Calculated properties

At the r²SCAN molecular dynamics level, the recoil ejection of Cl from the surface of initially bare α-Al2O3(0001), then modified (added HCl: 0.7 per nm²) (kick along the outward normal to the Cl atom, which has 1 Cl-Al bond to the surface and is outermost, 1.37 nm² cell at 0 K) (remark: not checked against measurements; it probably comes clear as an ion, and the cost of making it neutral is counted) shows a recoil energy at the ejection threshold of 6.59 eV and a threshold recoil energy normalized to the frozen-atom removal energy of 1.18.